V7B6S6 (R-3) by PBE -> crystallographic density Dx 4.53 g/cm3, ΔE vs. competing phases 26 meV per atom, atomisation energy per atom 5.78 eV per atom, DOS at the Fermi level 0.36 per eV per atom
Cu4Zn3 (R-3m) by r2SCAN -> crystallographic density Dx 8.70 g/cm3, ΔE vs. competing phases 15 meV per atom, atomisation energy per atom 2.94 eV per atom, DOS at the Fermi level 0.25 per eV per atom
rhombohedral MnZrO3 (No. 161) by r²SCAN+U+rVV10 -> crystallographic density Dx 5.32 g/cm3, ΔE vs. competing phases 37 meV per atom
monoclinic SbAsTe2I2 (No. 8) by r²SCAN+rVV10 -> crystallographic density Dx 5.57 g/cm3, ΔE vs. competing phases 9 meV per atom, atomisation energy per atom 2.48 eV per atom
trigonal Eu2AsH2 (No. 164) by r2SCAN -> crystallographic density Dx 6.22 g/cm3, ΔE vs. competing phases 71 meV per atom, atomisation energy per atom 3.28 eV per atom, DOS at the Fermi level 0.91 per eV per atom
Ag3SbS3 (P63) by r²SCAN+rVV10 -> crystallographic density Dx 5.46 g/cm3, ΔE vs. competing phases 135 meV per atom, atomisation energy per atom 3.15 eV per atom [lab value: Ag3SbS3 (pyrargyrite, R3c): density 5.85 g/cm³ (pure mineral)]
IrAgPb (Pnma) by r2SCAN -> crystallographic density Dx 14.22 g/cm3, atomisation energy per atom 3.90 eV per atom, DOS at the Fermi level 0.46 per eV per atom
Zr3V5Co (Imma) by r2SCAN -> crystallographic density Dx 6.71 g/cm3, ΔE vs. competing phases 31 meV per atom, atomisation energy per atom 5.06 eV per atom, DOS at the Fermi level 1.07 per eV per atom